Calculated properties

Crystal, Symmetry, System, Method, Remark, γ_surf [J/m^2]
(0 1 0) Cu₂SbTe₃ surface, "Cc, #9", 22.0 Å film, DFT-r2SCAN, -, 0.11
(101̄1) Mg₂Sc₂Ag₃ surface, "R3̄m, #166", 8.1 Å film, DFT-PBEsol, -, 1.19
(0 0 1) ordered Sr₀.₈Ca₀.₂O surface, "I4/m, #87", 5.1 Å film, SCAN+rVV10, doubtful: it includes the strain energy of another functional's geometry, 0.71
(1 0 1) PdNiSn₄ surface, "P4/mmm, #123", 7.3 Å film, DFT-HSE06, doubtful: it includes the strain energy of another functional's geometry, 0.61
(101̄0) Ag₃AuSe₂ surface, "R32, #155", 8.4 Å film, DFT-r2SCAN, doubtful: it includes the strain energy of another functional's geometry, 0.21
(1 0 0) MgZn₂Se₃ surface, "I4̄m2, #119", 8.1 Å film, PBEsol+D3, doubtful: it includes the strain energy of another functional's geometry, 0.65
(1 1 0) Zn₂OS surface, "I4̄2d, #122", 8.7 Å film, HSE12, doubtful: it includes the strain energy of another functional's geometry, 0.63
Fe2CoB2, P4/mbm, "(101) surface, 5.0 Å film", DFT-r2SCAN, doubtful, 2.99
AlSnS2, I4/mcm, "(100) surface, 11.7 Å film", DFT-r2SCAN, -, 0.11
Ru2CoAl3, P4/nmm, "(100) surface, 4.1 Å film", DFT-HSE06, doubtful: it includes the strain energy of another functional's geometry, 2.25
RbLi2YCl6, R-3, "(11-20) surface, 6.5 Å film", HISS, doubtful: it includes the strain energy of another functional's geometry, 0.21
(1 1 0) AuCu₂ surface, "I4/mmm, #139", 8.6 Å film, HISS+SOC, doubtful: it includes the strain energy of another functional's geometry, 1.15
(101̄1) La₄Ga₂Al surface, "R3̄m, #166", 13.3 Å film, DFT-HSE06, doubtful: it includes the strain energy of another functional's geometry, 0.84
(0 0 1) BaIrP surface, "Cmce, #64", 15.4 Å film, r2SCAN+SOC, doubtful: it includes the strain energy of another functional's geometry, 1.41
(112̄0) CaLaPTe surface, "R3m, #160", 15.1 Å film, HSE12, doubtful: it includes the strain energy of another functional's geometry, 0.93
(1 1 0) Pt₃Ag₂ surface, "I4/mmm, #139", 3.9 Å film, DFT-r2SCAN, -, 1.69
(1 1 0) Sc₃Au₂Cu surface, "P4/mmm, #123", 4.7 Å film, DFT-HSE06, doubtful: it includes the strain energy of another functional's geometry, 1.24
K2UO4, I4/mmm, "(001) surface, 6.6 Å film", DFT-r2SCAN, -, 0.23
(112̄0) Y₃Sb₂Te surface, "P3̄m1, #164", 8.6 Å film, BLYP, doubtful: it includes the strain energy of another functional's geometry, 0.76
(0 1 0) LaYCo₂ surface, "Amm2, #38", 8.0 Å film, PET-OMat-S (machine-learned potential), -, 0.94
(1 1 0) Hf₃Ru₂Ir surface, "P4/mmm, #123", 9.2 Å film, DFT-r2SCAN, -, 2.08
(112̄0) RuIrPd surface, "P3m1, #156", 6.8 Å film, DFT-PBEsol, -, 2.93
La3Rh2CuIn3, P-62m, "(10-10) surface, 6.5 Å film", vdW-DF2, doubtful: it includes the strain energy of another functional's geometry, 0.80
(1 1 0) half-Heusler NiMnSb surface, -, 6.2 Å film, DFT (LDA), -, 1.74